First-principles data

HSE12s run on tetragonal Cu2NbZr3 (No. 123) finished: DOS near E_F (about ±0.2 eV) = 1.089 states/eV per atom